Simulation summary

Compound; Space group; Theory; Calculated direct gap Eg,dir [eV]
GeSi2; I-4m2; PBE0@PBE; 1.736
ordered Ba0.5Ca0.5HfO3; I-42m; r2SCAN; 4.697